Calculated properties

With ωB97M-V//ωB97X-D3(BJ), we obtain for gaseous Pt(CO)2(PMe3) (name: dicarbonyl(trimethylphosphine)platinum) a residual weight of the vertically ionized orbital after projecting out the occupied free-atom shells of 4 % and an RMS radius of the orbital vacated by vertical ionization of 2.1 Å.